{"compound": "gas-phase ion-pair formation e⁻ + Htfac → CH3C(O)CHCCF3⁺ (as loosely held pieces) + OH⁻ + e⁻", "system": "parent molecule: trifluoroacetylacetone (enol)", "method": "B2GP-PLYP-D3(BJ)//ωB97X-D3(BJ)", "remark": "not checked against measurements", "reaction threshold energy from thermochemistry at 0 K [eV]": 10.80}
{"compound": "the gas-phase ion-pair formation e⁻ + VO(NH2)3 → VO(NH2)2⁺ + NH2⁻ + e⁻", "method": "B2GP-PLYP-D3(BJ)//ωB97X-D3(BJ)", "remark": "not checked against measurements", "reaction threshold energy from thermochemistry at 0 K [eV]": 10.08}
{"compound": "the gas-phase dissociative ionization e⁻ + SiMe2(NMe2)2 → SiMe2(NMe2) + NMe2⁺ + 2 e⁻", "method": "B2GP-PLYP-D3(BJ)//ωB97X-D3(BJ)", "remark": "not checked against measurements; a ground state's spin is unsure; the ion is taken intact, though it has a lower isomer", "reaction threshold energy from thermochemistry at 0 K [eV]": 12.89}
{"compound": "gas-phase dissociative electron attachment e⁻ + iPrCp → C8H10⁻ (SMILES CC(C)C1=CC=C[C]1) + H", "system": "parent molecule: isopropylcyclopentadienyl radical", "method": "ωB97M-V//ωB97X-D3(BJ)", "remark": "not checked against measurements", "reaction threshold energy from thermochemistry at 0 K [eV]": 3.19}
{"compound": "gas-phase DEA reaction MnF₄ + e⁻ → MnF₃⁻ + F", "method": "PBE0-D3(BJ)//ωB97X-D3(BJ)", "remark": "not checked against measurements", "reaction threshold energy from thermochemistry at 0 K [eV]": -1.03}
{"compound": "gas-phase ion-pair formation e⁻ + Mo(OMe) → Mo⁺ + OCH3⁻ + e⁻", "method": "B2GP-PLYP-D3(BJ)//ωB97X-D3(BJ)", "remark": "not checked against measurements", "reaction threshold energy from thermochemistry at 0 K [eV]": 8.61}
{"compound": "the gas-phase dissociative ionization e⁻ + SnBrI2 → SnI2 + Br⁺ + 2 e⁻", "method": "ωB97M-V//ωB97X-D3(BJ)", "remark": "not checked against measurements", "reaction threshold energy from thermochemistry at 0 K [eV]": 13.26}
{"compound": "gas-phase DEA reaction RuOF₂ + e⁻ → RuF₂⁻ + O", "method": "r²SCAN-D4//ωB97X-D3(BJ)", "remark": "not checked against measurements", "reaction threshold energy from thermochemistry at 0 K [eV]": 2.58}
{"compound": "gas-phase dissociative ionization e⁻ + n-C6H14 → nBu⁺ (rearranged) + C2H5 + 2 e⁻", "system": "parent molecule: hexane", "method": "ωB97M-V//ωB97X-D3(BJ)", "reaction threshold energy from thermochemistry at 0 K [eV]": 10.67}
{"compound": "the gas-phase dissociative ionization e⁻ + Ge(SH) → Ge + SH⁺ + 2 e⁻", "method": "ωB97M-V//ωB97X-D3(BJ)", "remark": "not checked against measurements; an atom's spin-orbit lowering may be too small", "reaction threshold energy from thermochemistry at 0 K [eV]": 13.69}
{"compound": "gas-phase dissociative ionization e⁻ + Mn(EtCp) → Mn + EtCp⁺ + 2 e⁻", "method": "CCSD(T)//ωB97X-D3(BJ)", "remark": "not checked against measurements; a ground state's spin is unsure", "reaction threshold energy from thermochemistry at 0 K [eV]": 10.51}
{"compound": "reaction Si(SiH₃)Cl(g) + e⁻ → SiCl(g) + SiH₃⁻(g)", "method": "CCSD(T)//ωB97X-D3(BJ)", "remark": "not checked against measurements", "reaction threshold energy from thermochemistry at 0 K [eV]": 1.04}
{"compound": "gas-phase dissociative ionization e⁻ + GaMe2(OAc) → GaMe2⁺ + OAc + 2 e⁻", "method": "B2GP-PLYP-D3(BJ)//ωB97X-D3(BJ)", "remark": "not checked against measurements", "reaction threshold energy from thermochemistry at 0 K [eV]": 10.91}
{"compound": "gas-phase ion-pair formation e⁻ + CuMe → Cu⁺ + CH3⁻ + e⁻", "method": "CCSD(T)//ωB97X-D3(BJ)", "remark": "not checked against measurements", "reaction threshold energy from thermochemistry at 0 K [eV]": 10.18}
{"compound": "the gas-phase dissociative electron attachment e⁻ + RhCl2(OH) → RhCl2 + OH⁻", "method": "r²SCAN-D4//ωB97X-D3(BJ)", "remark": "not checked against measurements; a ground state's spin is unsure", "reaction threshold energy from thermochemistry at 0 K [eV]": 0.82}
{"compound": "the gas-phase dissociative electron attachment e⁻ + SbH2(NMe2) → SbH(NMe2) + H⁻", "method": "PBE0-D3(BJ)//ωB97X-D3(BJ)", "remark": "not checked against measurements", "reaction threshold energy from thermochemistry at 0 K [eV]": 1.95}
{"compound": "gas-phase dissociative electron attachment e⁻ + SiH3(CH2tBu) → SiH3 + CH2tBu⁻", "method": "ωB97M-V//ωB97X-D3(BJ)", "remark": "not checked against measurements", "reaction threshold energy from thermochemistry at 0 K [eV]": 3.56}
{"compound": "gas-phase dissociative ionization e⁻ + Sn(OMe) → Sn⁺ + OCH3 + 2 e⁻", "method": "B2GP-PLYP-D3(BJ)//ωB97X-D3(BJ)", "remark": "not checked against measurements", "reaction threshold energy from thermochemistry at 0 K [eV]": 10.26}
{"compound": "the gas-phase dissociative electron attachment e⁻ + CoCp(CO)(PH3) → Co(CO)(PH3)⁻ + Cp", "method": "r²SCAN-D4//ωB97X-D3(BJ)", "remark": "not checked against measurements; the double hybrid and the other functionals disagree; a ground state's spin is unsure; a structure keeps a stray imaginary mode", "reaction threshold energy from thermochemistry at 0 K [eV]": 3.21}
{"compound": "the gas-phase dissociative electron attachment e⁻ + SH(OiPr) → S(OiPr) + H⁻", "method": "CCSD(T)//ωB97X-D3(BJ)", "remark": "not checked against measurements", "reaction threshold energy from thermochemistry at 0 K [eV]": 2.51}
{"compound": "gas-phase ion-pair formation e⁻ + SbCl2(NHMe) → SbCl(NHMe)⁺ + Cl⁻ + e⁻", "method": "PBE0-D3(BJ)//ωB97X-D3(BJ)", "remark": "not checked against measurements", "reaction threshold energy from thermochemistry at 0 K [eV]": 6.99}
{"compound": "dissociative attachment process e + GeOI → O⁻ + GeI in the gas phase", "method": "PBE0-D3(BJ)//ωB97X-D3(BJ)", "remark": "not checked against measurements", "reaction threshold energy from thermochemistry at 0 K [eV]": 2.70}
{"compound": "electron-impact ion-pair formation from gas-phase ZrH₂ giving ZrH⁺ and H⁻", "method": "r²SCAN-D4//ωB97X-D3(BJ)", "remark": "not checked against measurements", "reaction threshold energy from thermochemistry at 0 K [eV]": 8.99}
{"compound": "ionizing electron–Se(CF₃) collision yielding CF₃⁺ + Se + 2e in the gas phase", "method": "B2GP-PLYP-D3(BJ)//ωB97X-D3(BJ)", "remark": "not checked against measurements", "reaction threshold energy from thermochemistry at 0 K [eV]": 11.59}
{"compound": "gas-phase ion-pair formation e⁻ + AcOEt → OEt⁻ + CH3CO⁺ + e⁻", "system": "parent molecule: ethyl acetate", "method": "CCSD(T)//ωB97X-D3(BJ)", "remark": "not checked against measurements", "reaction threshold energy from thermochemistry at 0 K [eV]": 9.52}
{"compound": "gas-phase dissociative ionization e⁻ + RhCp(PH3) → RhCp + PH3⁺ + 2 e⁻", "method": "B2GP-PLYP-D3(BJ)//ωB97X-D3(BJ)", "remark": "not checked against measurements; a ground state's spin is unsure", "reaction threshold energy from thermochemistry at 0 K [eV]": 11.38}
{"compound": "the gas-phase dissociative ionization e⁻ + Hdmamp → CH2NMe2 + (CH3)2COH⁺ + 2 e⁻", "system": "parent molecule: 1-dimethylamino-2-methyl-2-propanol", "method": "ωB97M-V//ωB97X-D3(BJ)", "reaction threshold energy from thermochemistry at 0 K [eV]": 9.27}
{"compound": "dissociative (e,2e) ionization of gas-phase AlH₃(CO) to CO⁺ and neutral AlH₃", "method": "CCSD(T)//ωB97X-D3(BJ)", "remark": "not checked against measurements", "reaction threshold energy from thermochemistry at 0 K [eV]": 14.39}
{"compound": "gas-phase dissociative ionization e⁻ + Ir(hfac) → Ir⁺ + hfac + 2 e⁻", "system": "hfac: hexafluoroacetylacetonato", "method": "B2GP-PLYP-D3(BJ)//ωB97X-D3(BJ)", "remark": "not checked against measurements; includes a large, rough spin-orbit shift; a ground state's spin is unsure", "reaction threshold energy from thermochemistry at 0 K [eV]": 12.54}
{"compound": "dissociative attachment process e + HfCl₃(OCH₂CF₃) → Cl⁻ + HfCl₂(OCH₂CF₃) in the gas phase", "method": "PBE0-D3(BJ)//ωB97X-D3(BJ)", "remark": "not checked against measurements", "reaction threshold energy from thermochemistry at 0 K [eV]": 1.70}
{"compound": "the gas-phase dissociative ionization e⁻ + SnHI → SnH⁺ + I + 2 e⁻", "method": "r²SCAN-D4//ωB97X-D3(BJ)", "remark": "not checked against measurements", "reaction threshold energy from thermochemistry at 0 K [eV]": 10.20}
{"compound": "the gas-phase dissociative electron attachment e⁻ + LaH(vinyl)2 → La(vinyl)2 + H⁻", "method": "B2GP-PLYP-D3(BJ)//ωB97X-D3(BJ)", "remark": "not checked against measurements", "reaction threshold energy from thermochemistry at 0 K [eV]": 2.35}